DFT results

compound & space group & case & theory & result \\
\hline
alpha-quartz SiO$_{2}$ & #154 & complex formed by a Mg-on-Si substitution and a N-on-O substitution, charge +1, spin 1, about C1 symmetry, nucleus: Mg with 4 O at 1.84 to 2.19 Å, part of the defect, 3.49 Å from the atom with the most spin & DD-PBE0 on HSE06 geometries & quadrupole coupling eQVzz/h of ²⁵Mg 22.3 MHz; net spin on the atom (in its Voronoi cell) 0.000 electrons \\
rock salt MgO & - & oxygen divacancy, charge +1, spin 1/2, about D2h symmetry, nucleus: Mg with 4 O at 2.05 to 2.11 Å, 3.03 Å from the atom with the most spin, mean of 2 alike & hybrid DFT (HSE06) & quadrupole coupling eQVzz/h of ²⁵Mg 4.54 MHz; field-gradient asymmetry η 0.24; net spin on the atom (in its Voronoi cell) 0.054 electrons; net s spin on the atom (in its PAW sphere) -0.007 electrons; net p spin on the atom (in its PAW sphere) 0.002 electrons; net d spin on the atom (in its PAW sphere) 0.003 electrons \\